Computed values

Q: What does r²SCAN molecular dynamics give for one impact of a neutral 5 eV Cl atom on amorphous SiO₂ slab bearing 1.4 free OH groups per square nanometer (perpendicular impact, aimed 0.34 Å laterally from an O atom lying 0.6 Å beneath the top and 1.46 Å from a Si atom 1.2 Å beneath the top, 0 K slab) (remark: not checked against measurements; one trajectory, not a mean; a learned potential made the glass)?
A: The z_top − z_Cl for the Cl that stays, relaxed, with z_top the host's highest atom is -0.4 Å, the number of ruptured slab bonds left unhealed between the remaining atoms after relaxation is 1 and the bond formation count in the slab between the remaining atoms, after relaxing is 0.00.